DFT results

1. CAsH6F, sheet: rev-vdW-DF2 (remark: doubtful) calculated smallest direct gap 5.562 eV
2. Ba3Zr2TiO9 (P4/mmm): MACE-MPA-0 (machine-learned potential) G<sub>VRH</sub> 89.92 GPa, modulus of elasticity (Hill average) 225.7 GPa, C<sub>11</sub> 281.5 GPa, C<sub>12</sub> 90.24 GPa, C<sub>13</sub> 88.73 GPa, C<sub>33</sub> 283.9 GPa
3. hexagonal MoCrS<sub>4</sub> (P-6m2): SevenNet-0+D3(BJ) (machine-learned potential) K<sub>0</sub> 82 GPa
4. tetragonal Co<sub>3</sub>Pt<sub>2</sub>Ni<sub>3</sub> (P-4m2), biaxially strained by +1.6% in the (001) plane, cell otherwise fixed: rSCAN net magnetization 1.1 Bohr magnetons per atom
5. MgSn<sub>2</sub>O<sub>3</sub>, two-dimensional (2D) nanosheet: HSE06@PBE calculated E<sub>g</sub> 3.2 eV
6. Th3Al2 (P4/mbm), +1.5% biaxial strain in the (001) plane: PET-MAD-S 1.6 (machine-learned potential) strain energy 0.849 meV atom⁻¹, average of the two in-plane principal stresses (tension taken as positive) 0.436 GPa
7. SnBiSbTe4, sheet, +1% uniaxial strain in its plane, at right angles to a shortest lattice vector: PBE mean NN distance 3.107 Å, separation of the outermost nuclei along the surface normal 11.18 Å, minimum first-shell coordination distance d<sub>min</sub> of Bi 3.076 Å, longest center-to-vertex distance in the Bi coordination polyhedron 3.297 Å, in-plane transverse strain -0.221 %
8. orthorhombic ordered Hf<sub>0.75</sub>Zr<sub>0.25</sub>O<sub>2</sub> (Amm2), ε<sub>biax</sub> = -0.75% in the (010) plane: PBEsol strain energy 1.383 meV atom⁻¹, average of the two in-plane principal stresses (tension taken as positive) -2.420 GPa